Q: What does r²SCAN + Landauer transport give for Mg solute at the Σ5 (310)[001] STGB in bcc Mo (substitutional at Mo site, 1.27 solute atoms/nm²) (remark: this method missed its lab check on pure metals' clean boundaries; may not be converged)?
A: The solute-induced increase in specific grain boundary resistance is 0.187 fΩ m², the resistance–area product (RA) is 0.855 fΩ m², the mean electron reflectance is 51.2 % and the ballistic Landauer conductance per unit area is 0.5986 ×10¹⁵ S/m².

Q: What does LAK + Landauer transport give for Ta guest atoms at the symmetric (10-13)[1-210] tilt boundary of hcp Ru (substitutional at Ru site, 2.25 solute atoms/nm²) (remark: the same calculation in r2SCAN missed its lab check on pure metals' clean boundaries; may not be converged)?
A: The solute-induced increase in specific grain boundary resistance is 0.112 fΩ m², the resistance–area product (RA) is 0.430 fΩ m², the mean electron reflectance is 43.1 % and the ballistic Landauer conductance per unit area is 1.003 ×10¹⁵ S/m².

Q: What does LAK + Landauer transport give for W at the Σ11 (113)[1-10] symmetric tilt grain boundary in fcc Cu (substituting for Cu, 1.18 solute atoms per nm²) (remark: the same calculation in r2SCAN missed its lab check on pure metals' clean boundaries; may not be converged)?
A: The solute-induced increase in specific grain boundary resistance is 0.392 fΩ m², the resistance–area product (RA) is 0.459 fΩ m², the mean electron reflectance is 34.2 % and the ballistic Landauer conductance per unit area is 0.7451 ×10¹⁵ S/m².